{"compound": "Sn3Te2Se(0001)", "space_group": "P-3m1", "system": "terminated by half a plane of Se, with Sn beneath", "method": "r2SCAN+rVV10", "shift of the outer Se atoms toward the vacuum, relative to the slab midplane [Å]": 0.11}
{"compound": "CaSi(BO3)2", "space_group": "R-3", "system": "Ca-site La", "method": "hybrid DFT (HSE06)", "ε(0/+) − E_v [eV]": 6.64, "E_c − ε(0/+) [eV]": 1.22, "ε(-/0) − E_v [eV]": 6.71, "E_c − ε(-/0) [eV]": 1.14, "ε(2-/-) − E_v [eV]": 7.28, "E_c − ε(2-/-) [eV]": 0.57}
{"compound": "Li4UO5", "space_group": "I4/m", "system": "Zn on Li's site", "method": "r2SCAN with HSE06 band edges", "remark": "further charges may be stable", "300 K emission peak width (FWHM) for capture of a VBM hole by the 0 charge state [eV]": 0.53}
{"compound": "Ca2Ti3O8", "space_group": "C2/m", "system": "interstitial Ca", "method": "r2SCAN with HSE06 band edges", "remark": "further charges may be stable", "E_ZPL (hole capture, initial charge +1) [eV]": 3.65, "relaxation energy for hole capture in charge state +1 [eV]": 0.89, "mean phonon energy E_ph for capture of a hole by the +1 charge state [meV]": 71, "HR factor S, lower limit (h⁺ capture, charge state +1)": 12.6, "classical activation barrier to radiationless hole capture at a centre of charge +1 [eV]": 2.11, "luminescence band maximum for radiative capture of a hole by the defect with charge +1 [eV]": 2.75}
{"compound": "high-temperature clinoenstatite (MgSiO3)", "space_group": "C2/c", "system": "O vacancy, site 8f at 0.12 0.25 0.16", "method": "r2SCAN with HSE06 band edges", "remark": "further charges may be stable", "ε(0/2+) − E_v [eV]": 3.44, "E_c − ε(0/2+) [eV]": 3.14}
{"compound": "AgMg2GaTe4", "space_group": "I-42m", "system": "Ga-site Zn", "method": "r2SCAN+rVV10 with HSE06 band edges", "N_unpaired (q = 0)": 1, "N_unpaired (q = -1)": 0.00}
{"compound": "FeAlF6(11-20)", "space_group": "R-3", "system": "F-terminated, with F, F and FeAl beneath", "method": "r2SCAN+U", "shift of the outer F atoms toward the vacuum, relative to the slab midplane [Å]": 0.25}
{"compound": "GaAlAsP", "space_group": "R3m", "system": "neutral Ga vacancy, Ga-rich", "method": "DFT (r2SCAN)", "formation enthalpy [eV]": 4.8}
{"compound": "trititanium aluminide(10-10)", "space_group": "P63/mmc", "system": "terminated by 2 Ti, with TiAl beneath", "method": "DFT (r2SCAN)", "work function Φ [eV]": 3.5}
{"compound": "GaxP1−xN (x = 0.867)", "space_group": "P63mc", "system": "randomly substituted solid solution", "method": "DFT (r2SCAN)", "remark": "The cell didn't keep the structure that is given, since its atoms moved up to 1.1 Å from their sites, so its values are those of a distorted form", "heat of formation [eV per atom]": -0.5}
{"compound": "CaAs2O6", "space_group": "P-31m", "system": "neutral vacant O site, O-rich", "method": "DFT (r2SCAN)", "formation enthalpy [eV]": 4.2}
{"compound": "Sr7Hf(BO3)6", "space_group": "R-3", "system": "H interstitial", "method": "hybrid DFT (HSE06)", "ε(-/+) − E_v [eV]": 3.59, "E_c − ε(-/+) [eV]": 2.53}
{"compound": "Na8Ga2O7", "space_group": "P21/c", "system": "Ga vacancy, site 4e at 0.19 0.72 0.15", "method": "r2SCAN with HSE06 band edges", "remark": "further charges may be stable", "emission FWHM at 300 K for electron capture in charge state 0 [eV]": 0.62}
{"compound": "Ta", "space_group": "Im-3m", "system": "Ge migration by the vacancy mechanism, bcc, on Ta's site, paired with a vacancy of Ta", "method": "DFT (r2SCAN)", "3D migration barrier [eV]": 0.94, "maximum E_saddle among steps that move the dopant [eV]": 0.64, "E_a for diffusion [eV]": 3.52, "vacancy formation energy [eV]": 3.05, "solute–vacancy pair binding energy (negative = repulsive) [eV]": 0.46}
{"compound": "copper(I) tetrabromoaluminate", "space_group": "P-42c", "system": "Cu-site Tm", "method": "r2SCAN+rVV10 with HSE06 band edges", "remark": "4f levels left out", "ε(+/2+) − E_v [eV]": 1.67, "E_c − ε(+/2+) [eV]": 2.31, "ε(0/+) − E_v [eV]": 1.91, "E_c − ε(0/+) [eV]": 2.08, "ε(2-/0) − E_v [eV]": 3.62, "E_c − ε(2-/0) [eV]": 0.36}
{"compound": "kotoite-type manganese orthoborate(011)", "system": "O-terminated, with MnO beneath", "method": "r2SCAN+U", "shift of the outer O atoms toward the vacuum, relative to the slab midplane [Å]": -0.17}